Task: estimate the PET-OMat-S (machine-learned potential) result for NiTa2 (space group I4/mmm).
Answer: elastic constant C11 237.3 GPa, elastic constant C12 165.8 GPa, elastic constant C13 160.9 GPa, elastic constant C33 270.8 GPa and elastic constant C44 61.88 GPa